DFT results

Q: What does PET-OMAD-S+D3(BJ) (machine-learned potential) give for Cu2HgCl2Br2 (space group C2) (remark: without LO-TO splitting)?
A: The highest phonon wavenumber at q = 0 (without LO–TO splitting) is 260 1/cm.

Task: estimate the evGW@r2SCAN result for CsScSe2 (space group C2/c).
Answer: computed minimum direct energy gap 5.081 eV